Simulation summary

compound & symmetry & system & theory & remark & result \\
\hline
(1 1 0)-oriented tetragonal BiSnSr2P2 surface & P4mm, #99 & slab thickness = 6.3 Å & r2SCAN & - & E_vac − E_F 3.8 eV \\
SnSi2C3 & Cmc21 & - & r2SCAN & - & computed E_gap 2.8 eV \\
(1 0 0)-oriented monoclinic ordered AgBr0.5I0.5 surface & C2/m, #12 & slab thickness = 6.4 Å & PBE & doubtful: the cells may differ in a second way, such as a distortion that only some of them made, so their differences needn't come from the stated change & CBM depth below vacuum 4.9 eV \\
(1 0 0)-oriented monoclinic Cu3Ni2 surface & C2/m, #12 & slab thickness = 7.2 Å & EAM (force field) & - & surface energy σ 2.8 J m⁻² \\
trigonal IrRu3 & P-3m1, #164 & - & PBEsol & - & mean density of states in a window of roughly ±0.4 eV centred on E_F 0.838 states/eV per atom \\
YAlN2 & R3m & (11-20) surface, 5.1 Å film & SevenNet-0 (machine-learned potential) & - & surface energy σ 0.9 J m⁻² \\
trigonal MoWSe2Te2 & P3m1, #156 & bismuth dopant on a tellurium site (next to 3 W), substituted fraction x = 1/8 & PBE+D3(BJ) & - & cell length a 3.384 Å; lattice constant c 13.27 Å; average distance from the dopant site to its 3 nearest neighbors 2.876 Å; lattice volume change on a per-atom basis -0.038 % \\
rhombohedral AlCu2Ag2 & R3m, #160 & - & MACE-MPA-0 (machine-learned potential) & - & average volume per atom 15 Å³ per atom \\
(11-20)-oriented trigonal Ge3C surface & P3m1, #156 & slab thickness = 5.3 Å & PBE & - & E_vac − E_F 4.8 eV \\
(1 1 0)-oriented thortveitite-type V2Cd2O7 surface & - & slab thickness = 5.4 Å & rSCAN & - & ionization energy 7.7 eV \\
rhombohedral FeBiO3 & - & neutral interstitial fluorine, vs. pure elements, 30 atoms/cell & PBEsol & - & formation energy E_f -0.5 eV \\
monoclinic Zn5MgO6 & Cm, #8 & neutral oxygen vacancy (site 3 of 6), 36-atom supercell & PBE & - & average outward displacement of the defect's nearest neighbors -0.187 Å; maximum displacement of a host atom from its unrelaxed position 0.215 Å \\